DFT results

PtZnAg₇ (space group Imm2, #44) | HISS | theoretical band gap 0.0 eV